formula, space group, method, result
Li2SnGeSe2S2, Cm, r2SCAN, heat of formation -0.84 eV atom⁻¹
Mg2CdHg4Se7, R3m, PET-OMat-S+D3(BJ) (machine-learned potential), softest optical mode frequency at q = 0 (negative if unstable) 14.81 cm⁻¹